Crystal; Symmetry; Functional; Longest Mg–X distance (X = first-shell neighbor) [angstrom]
MgCu2SiS4; Pmn21; HSE06; 2.476